According to GGA-PBE, the (10-10) facet of tantalum nitride (TaN) (P63/mmc) (film 7.6 angstroms in thickness) has an electronic density of states near the Fermi level (within about 0.2 eV) of 0.487 states/eV per atom.
According to LDA, Ti2AgZn(110) surface (P4/mmm) (film 4.0 angstroms in thickness) has an electronic density of states near the Fermi level (within about 0.2 eV) of 1.385 states/eV per atom, a near-E_F spin polarization of -0.29 % and a highest spin moment of any atom of 0.648 μB.
At the PBE+D4 level, HgIn (R-3m) shows an electronic density of states near the Fermi level (within about 0.2 eV) of 0.417 states/eV per atom and a Fermi-surface average of v_F of 12.04 10⁵ m/s.
At the GGA-PBE level, L10 NiFe(110) surface (film 5.3 angstroms in thickness) (remark: doubtful: the k-mesh, or the interpolation on it, may be too coarse) shows an electronic density of states near the Fermi level (within about 0.2 eV) of 1.004 states/eV per atom and a near-E_F spin polarization of -67.38 %.
At the LDA level, ZrTiGe2Si2(100) surface (C2) (film 8.7 angstroms in thickness) shows an electronic density of states near the Fermi level (within about 0.2 eV) of 0.501 states/eV per atom.
According to GGA-PBEsol, TiCrN2(110) surface (P4/mmm) (film 6.2 angstroms in thickness) has an electronic density of states near the Fermi level (within about 0.2 eV) of 0.584 states/eV per atom, a near-E_F spin polarization of 48.50 % and a highest spin moment of any atom of 2.336 μB.
According to BLYP, the (100) facet of gallium bismuthide (GaBi) (P4/nmm) (film 9.3 angstroms in thickness) has an electronic density of states near the Fermi level (within about 0.2 eV) of 0.446 states/eV per atom.
According to GGA-PBEsol, HfTaNbC3(010) surface (Imm2) (film 11.2 angstroms in thickness) has an electronic density of states near the Fermi level (within about 0.2 eV) of 0.407 states/eV per atom.
At the GGA-PBE level, C54 titanium disilicide(010) surface (Fddd) (film 4.1 angstroms in thickness) shows an electronic density of states near the Fermi level (within about 0.2 eV) of 0.743 states/eV per atom.
According to LDA, HfTiGe2Si2 (F222) has an electronic density of states near the Fermi level (within about 0.2 eV) of 0.342 states/eV per atom.
According to GGA-PBE, a slab model of the (010) surface of WZrSi2 (thickness: approx. 10 Å, indexing: ordered cell, substitution: Hf for outermost Zr) has an electronic density of states near the Fermi level (within about 0.2 eV) of 0.683 states/eV per atom.
According to GGA-PBE, TiNbGe2(010) surface (Cmmm) (film 4.7 angstroms in thickness) has an electronic density of states near the Fermi level (within about 0.2 eV) of 0.680 states/eV per atom.
At the GGA-PBEsol level, orthorhombic platinum silicide(001) surface (film 6.0 angstroms in thickness) shows an electronic density of states near the Fermi level (within about 0.2 eV) of 0.531 states/eV per atom.
At the GGA-PBE level, CoFe(010) surface (Amm2) (film 8.0 angstroms in thickness) shows an electronic density of states near the Fermi level (within about 0.2 eV) of 0.943 states/eV per atom, a near-E_F spin polarization of -71.31 % and a highest spin moment of any atom of 2.829 μB.
At the GGA-PBE level, half-Heusler LuPtBi(110) surface (film 4.7 angstroms in thickness) (remark: doubtful) shows an electronic density of states near the Fermi level (within about 0.2 eV) of 0.170 states/eV per atom.
According to r²SCAN, RhCo (R-3m) has an electronic density of states near the Fermi level (within about 0.2 eV) of 1.183 states/eV per atom, a Fermi-surface average of v_F of 3.521 10⁵ m/s, a near-E_F spin polarization of -23.89 % and a highest spin moment of any atom of 2.055 μB.